Calculated properties

According to DFT-PBEsol, CdHg3H4Br4 (P1) has a volume of 27.4 Å³/atom. According to DFT-HSE06, ordered ZrNbSi0.25Ge0.75 (I4mm, no. 107) has a theoretical band gap of 0.00 eV. According to DFT (LDA), NbNi6Si (P-6m2, no. 187) has a density of states within about 0.2 eV of the Fermi level of 0.404 states/eV per atom. At the DFT-r2SCAN level, Ti3Al (I4/mmm, no. 139) (at the lattice parameters of Ti3In) shows a density of states within about 0.2 eV of the Fermi level of 0.994 states/eV per atom, a mean Fermi velocity of 2.205 10⁵ m/s, a Drude plasma energy (mean over directions) of 3.048 eV, a Drude plasma energy (in the basal plane) of 3.444 eV, a resistivity times mean free path, ρλ (mean over directions) of 15.27 10⁻¹⁶ Ω m² and a resistivity times mean free path, ρλ (in the basal plane) of 12.04 10⁻¹⁶ Ω m². According to DFT-r2SCAN, MnGeF6 (P-1, no. 2) has a volume of 12.7 Å³/atom. At the DFT-r2SCAN level, HfGeO4 (Pmmm, no. 47) shows a mean electron mass of 0.30 m_e. At the DFT-PBEsol level, YIr2Zn (R3m) shows a volume of 18.6 Å³/atom. According to MS0, Hf3SiO8 (I-42m, no. 121) has an energy of formation of -3.51 eV/atom. At the SG4 level, NaRb2TlCl6 (R-3, no. 148) (remark: without LO-TO splitting) shows a top optical phonon of 257 cm-1. According to DFT-HSE06, PdPtSb2 (P-3m1, no. 164) has an energy of formation of -0.57 eV/atom. At the r²SCAN+SOC level, LaAgAu2 (I4/mmm, no. 139) shows a theoretical band gap of 0.00 eV. At the DFT-PBEsol level, MoSi2C3 (I-4m2, no. 119) shows a density of states within about 0.2 eV of the Fermi level of 0.498 states/eV per atom, a shear modulus (Hill average) of 84.86 GPa, a Young's modulus (Hill average) of 225.5 GPa, an elastic constant C11 of 366.2 GPa, an elastic constant C12 of 102.9 GPa and an elastic constant C13 of 169.4 GPa.